Calculated properties

crystal	symmetry	functional	result
Ti3FePt12	P4/mmm	r2SCAN	Bader partial charge averaged over Ti sites 1.70 e; Bader partial charge averaged over Fe sites 1.03 e; Bader partial charge averaged over Pt sites -0.51 e
Tl4IBr3	Cmmm	r²SCAN+rVV10	average volume of thallium atoms by Bader partitioning 33.2 Å3; average volume of iodine atoms by Bader partitioning 48.6 Å3; average volume of bromine atoms by Bader partitioning 39.5 Å3
tetragonal Ti$_{5}$MoZn$_{4}$	P4/mmm, no. 123	r2SCAN	total magnetic moment per atom 0.00 μ_B/atom
tetragonal ScHf$_{2}$ZnN	P4/mmm, no. 123	r2SCAN	reflectance at 450 nm 55 %; reflectance at 550 nm 47 %; reflectance at 633 nm 47 %; reflectance at 650 nm 48 %
Sr2Au2Al3	C2/m	r2SCAN	elastic constant C$_{46}$ -1.1 GPa
monoclinic K$_{5}$PaSe$_{5}$	C2/m, no. 12	r²SCAN+rVV10	formation energy per atom -1.48 eV/atom
NaYTeS	R3m	r²SCAN+rVV10	computed E$_{g}$ 1.47 eV
tetragonal Mg$_{2}$RhH$_{5}$	P4/nmm, no. 129	r2SCAN	effective mass of electrons in the (001) plane 0.65 m_e; electron effective mass along [001] 0.35 m_e
cubic Sr$_{6}$Ge$_{2}$NF	Fm$\bar{3}$m, no. 225	r²SCAN+rVV10	formation energy per atom -1.25 eV/atom
Ca4Pt	I41/amd	r2SCAN	modulus of rigidity (G) 15.7 GPa; modulus of elasticity in tension 39.8 GPa; Poisson coefficient 0.27; D$_{calc}$ 3.41 g/cm³; modulus of hydrostatic compression 28.1 GPa; universal anisotropy 0.19
Na3Np3GeS8	R-3m	r²SCAN shifted to the HSE06 gap	static index of refraction (electronic only) 2.85; high-frequency dielectric constant 8.10; refractive index at 589 nm 2.37; optical anisotropy Δn in the long-wavelength limit 0.931; birefringence value (Δn) at λ = 589 nm 0.487; direct absorption edge (α = 1 μm⁻¹) 0.95 eV
C8H16O5Sn	C2/c	r²SCAN+rVV10	modulus of rigidity (G) 8.3 GPa; modulus of elasticity in tension 22.0 GPa; Poisson coefficient 0.33; D$_{calc}$ 1.93 g/cm³; modulus of hydrostatic compression 18.0 GPa; universal anisotropy 7.1
rhombohedral Sr$_{4}$HgSn$_{2}$	R$\bar{3}$m, no. 166	r2SCAN	modulus of rigidity (G) 21.1 GPa; modulus of elasticity in tension 51.1 GPa; Poisson coefficient 0.21; D$_{calc}$ 5.05 g/cm³; modulus of hydrostatic compression 29.6 GPa; universal anisotropy 0.06
orthorhombic Ca$_{4}$MgAl$_{3}$	Pbcm, no. 57	r2SCAN	elastic constant C$_{44}$ 26.8 GPa; elastic constant C$_{55}$ 20.9 GPa; elastic constant C$_{66}$ 36.2 GPa
monoclinic BiGaV$_{2}$S$_{6}$	P2$_{1}$/m, no. 11	r²SCAN+rVV10	average volume of bismuth atoms by Bader partitioning 21.6 Å3; average volume of gallium atoms by Bader partitioning 12.4 Å3; average volume of vanadium atoms by Bader partitioning 9.8 Å3; average volume of sulfur atoms by Bader partitioning 25.0 Å3
tetragonal Ti$_{2}$Pd$_{2}$Cu$_{2}$GaAl	P$\bar{4}$m2, no. 115	r2SCAN	Al-site V$_{zz}$ -0.01 ×10²¹ V/m²
tetragonal HfFeGa$_{5}$	P4/mmm, no. 123	r2SCAN	formation energy per atom -0.27 eV/atom
hexagonal Dy$_{3}$FeGaS$_{7}$	P6$_{3}$, no. 173	r2SCAN	average volume of dysprosium atoms by Bader partitioning 15.6 Å3; average volume of iron atoms by Bader partitioning 10.5 Å3; average volume of gallium atoms by Bader partitioning 11.4 Å3; average volume of sulfur atoms by Bader partitioning 25.2 Å3
monoclinic Tl$_{3}$MnSb$_{2}$Te$_{6}$	C2/m, no. 12	HSE06	computed E$_{g}$ 0.00 eV
orthorhombic TiNb$_{4}$Sn	Cmmm, no. 65	r2SCAN	Ti-site V$_{zz}$ -3.98 ×10²¹ V/m²; Ti-site field-gradient asymmetry parameter 0.26; Ti quadrupolar coupling magnitude 23.8 MHz; highest NQR transition frequency for Ti 5.06 MHz; Sn-site V$_{zz}$ 3.52 ×10²¹ V/m²; Sn-site field-gradient asymmetry parameter 0.94
RaBe2Si2O7	Pmn21	r2SCAN	Ra-site V$_{zz}$ -9.92 ×10²¹ V/m²; Ra-site field-gradient asymmetry parameter 0.11; Be-site V$_{zz}$ -0.24 ×10²¹ V/m²; Be-site field-gradient asymmetry parameter 0.55; Be quadrupolar coupling magnitude 0.305 MHz; highest NQR transition frequency for Be 0.160 MHz
monoclinic Li$_{3}$Ce$_{2}$YSe$_{6}$	C2/m, no. 12	r²SCAN shifted to the HSE06 gap	refractive index n for 589 nm light polarised normal to (001) 2.26; refractive index n$_{a}$ at 589 nm 2.35; refractive index along the b axis at 589 nm 2.35
rhombohedral GeVTe$_{3}$	R$\bar{3}$, no. 148	r²SCAN+rVV10	occupation n_4s per Ge atom 1.4; occupied Ge 4s band center relative to the Fermi level -9.25 eV; occupation n_4p per Ge atom 2.5; occupation n_3d per V atom 3.7; occupied V 3d band center relative to the Fermi level -1.47 eV; occupation n_5s per Te atom 1.8
tetragonal La$_{8}$RhAu$_{5}$	I$\bar{4}$, no. 82	r2SCAN	average volume of lanthanum atoms by Bader partitioning 24.7 Å3; average volume of rhodium atoms by Bader partitioning 30.8 Å3; average volume of gold atoms by Bader partitioning 35.4 Å3